Simulation summary

When cyclo[C(CHC)CHCHCHCH] adsorbed on Ru(0001) precovered with 2.0 CN per nm² (simulation cell of 1.02 nm² in the surface plane) is calculated with rev-vdW-DF2 (remark: this method missed its lab check on clean surfaces), the formation energy (against CH4(g) and H2(g)) is 5.51 eV and the change in adsorption energy from the clean surface (positive if weaker) is -0.04 eV. We ran RPBE//r²SCAN+rVV10 on (2×1) Si(100) with H on every dimer atom, one each, plus 3.4 adsorbed HCl per nm² (lateral cell area of 1.18 nm²) (remark: a rebuilt layer, which a real surface needn't reach; r2SCAN+rVV10 missed its lab check on level shifts) and found that its shift of the vacuum level from the unmodified surface (against the potential deep in the slab) is 0.49 eV. When an SnS-type monolayer of GeS (in a form with no polar shift, on the polar form's lattice) is calculated with DFT-r2SCAN (remark: not checked against measurements), the energy relative to the polar form is 1006.83 meV per 4-atom cell. We ran r²SCAN-D4//ωB97X-D3(BJ) on the gas-phase abstraction WH2Cp2 + H → WHCp2 + H2 (remark: the same calculation in ωB97M-V missed its lab check on activation energies; strong spin-orbit coupling is left out) and found that its activation enthalpy at 298 K (from separated reactants, doublet path) is -59.4 kJ/mol. When the gas-phase reaction Ti(NMe2)3(OCH2CF3) → Ti(NMe2)3 + OCH2CF3 is calculated with PBE0-D3(BJ) (remark: not checked against measurements), the bond dissociation enthalpy at 298 K is 435.6 kJ/mol and the reaction entropy at 298 K and 1 bar is 190 J/(mol K). We ran DFT-r2SCAN on an O-O dimer formed by self-trapped holes (peroxide, defect charge +2) in an amorphous oxide with cation ratio In:Ga:Zn = 10:1:1 (arithmetic mean over sites at the VB maximum) (remark: a learned potential made the glass; not checked against measurements, and a related check on crystals missed) and found that its transition level below conduction band (+2/0) is 1.03 eV and its transition level above valence band (+2/0) is 0.00 eV. When As on N's site in beta-Si3N4 [P63/m] (6h N site, neutral, As relaxed off the site, 1e20 defects/cm³, averaged over directions) is calculated with PBEsol (partly with r²SCAN force constants) + T-matrix and Boltzmann transport (remark: the same calculation in r2SCAN missed its lab check; may not be converged in the phonon mesh; this method makes the pure crystal's conductivity far too high), the lattice thermal conductivity at 200 K is 80.3 W/(m K), the lattice thermal conductivity at 400 K is 49.2 W/(m K) and the lattice thermal conductivity at 600 K is 36.4 W/(m K). We ran LAK on r²SCAN geometries on a Zn atom (bonded to 4 O; 3.20 Å from the defect) at interstitial H (charge +1; as a hydroxyl; nearest metals Ga at 2.4 Å, In at 2.6 Å, Zn at 3.2 Å, Zn at 3.4 Å and Ga at 3.8 Å) in low-density a-InGaZnO₄ (ρ = 5.24 g/cm³) (remark: such values missed their lab check; a learned potential made the glass; the structure isn't a minimum in HSE06) and found that its quadrupole coupling C_Q of ⁶⁷Zn is 32.4 MHz. We ran rev-vdW-DF2 on the reaction Mo((CH3)3CNH)(NH2)* → Mo(NH2)* + (CH3)3CNH* on Mo/N-terminated β-Mo2N(001) and found that its Mo-N distance in the transition state (breaking bond) is 3.26 Å, its magnitude of the transition state's imaginary frequency (rigid slab) is 47 cm-1, its net Bader charge on the adsorbate in the transition state is -0.64 e and its zero-point correction to the forward barrier is -0.03 eV. When the band of the bend of CH bonded to two C (the 5th highest in wavenumber of 6 such; one mode per cell) at the reacting site after the step O-H* + SiPh(OMe)3 → O-SiPh(OMe)2* + MeOH on amorphous SiO₂ slab bearing 4.1 OH per square nanometer of surface (lateral cell size 1.5 nm²) is calculated with rev-vdW-DF2 (remark: such values missed their lab check in r2SCAN+rVV10; one small patch, and a learned potential made the glass; the product may have lower forms), the harmonic wavenumber is 914 cm-1. When inward diffusive transport of nitrogen at the stepped (321)-oriented Mo surface (1.8 N/nm², most stable site at depth ≤ 2.15 Å → most stable site at 2.15–4.3 Å depth) is calculated with r²SCAN+rVV10 + harmonic transition-state theory on rescaled rev-vdW-DF2 geometries and vibrations, the log10 of the rate constant in s⁻¹ (200 °C) is -1.9, the log10 of the rate constant in s⁻¹ (300 °C) is 0.7 and the log10 of the rate constant in s⁻¹ (400 °C) is 2.5. When H in an interstitial position (Hᵢ) in zinc blende AlAs (net charge -1 per defect, number density 1 x 10^20/cm^3, scattering by free charge carriers excluded) is calculated with r²SCAN + T-matrix and Boltzmann transport (remark: this method missed its lab check on dopants that give free carriers; the defect's scattering is probably a little low), the lattice thermal conductivity at 200 K is 62.4 W/(m K), the lattice thermal conductivity at 400 K is 35.3 W/(m K) and the lattice thermal conductivity at 600 K is 25.1 W/(m K). When a Zn atom (bonded to 4 O; to 5 O without the defect; 3.58 Å from the defect) at an O vacancy holding two H (charge 0; as two H on metals; the missing O was bonded to 1 In, 1 Ga and 2 Zn; nearest metals Zn at 1.9 Å, Ga at 1.9 Å, Zn at 2.2 Å, In at 2.8 Å and Ga at 3.4 Å) in amorphous In-Ga-Zn oxide (In:Ga:Zn = 3:1:2) is calculated with LAK on r²SCAN geometries (remark: such values missed their lab check; a learned potential made the glass), the quadrupole coupling C_Q of ⁶⁷Zn is 17.1 MHz. When the gas-phase protolysis CoCp2 + HI → CoCpI + CpH is calculated with transition-state theory with Eckart tunneling on PW6B95-D3(BJ)//ωB97X-D3(BJ) (remark: the same calculation in ωB97M-V missed its lab check on rates; needs a change of spin, so may be far slower), the log10 of the rate constant in cm³ molecule⁻¹ s⁻¹ (100 °C, quartet path, high-pressure limit) is -21.4, the log10 of the rate constant in cm³ molecule⁻¹ s⁻¹ (200 °C, quartet path, high-pressure limit) is -19.5, the log10 of the rate constant in cm³ molecule⁻¹ s⁻¹ (300 °C, quartet path, high-pressure limit) is -18.2 and the log10 of the rate constant in cm³ molecule⁻¹ s⁻¹ (400 °C, quartet path, high-pressure limit) is -17.3. We ran transition-state theory on rev-vdW-DF2//r²SCAN+rVV10 (no better than guessing on published processes) on the initial uptake of tetrakis(dimethylamido)hafnium after the inhibitor p-toluidine (100 Pa; a layer with a one-molecule gap in each cell wherever it stays) on bare W(110) versus amorphous Si₃N₄ with surface densities of 4.3 nm⁻² NH₂ and 4.3 nm⁻² NH (10 Pa precursor partial pressure) (remark: this method missed its lab check on sticking probabilities; first steps on ideal surfaces, not a film's selectivity; one patch of a glass that a learned potential made; the slab has a lower form; this approach missed its lab check on selectivity; uptake on W(110) may be too low) and found that its log10 of the uptake rate on W(110) over that on Si3N4 (150 °C) is -1.3, its log10 of the uptake rate on W(110) over that on Si3N4 (250 °C) is -1.1 and its log10 of the uptake rate on W(110) over that on Si3N4 (350 °C) is -0.9. We ran r²SCAN+rVV10 on non-polar orthorhombic (Pbcn) HfO2 with La on 6.25% of the cation sites and compensating vacancies on 1.56% of the O sites, with the dopants filling adjacent cation planes in turn, normal to the polar phase's c axis (relaxed lattice, Hf₃₀La₂O₆₃ simulation cell) and found that its effective coordination number of La is 5.5, its mean bond length of La is 2.361 Å, its effective coordination number of Hf is 5.8, its mean bond length of Hf is 2.082 Å, its effective coordination number of O is 2.9 and its mean bond length of O is 2.088 Å.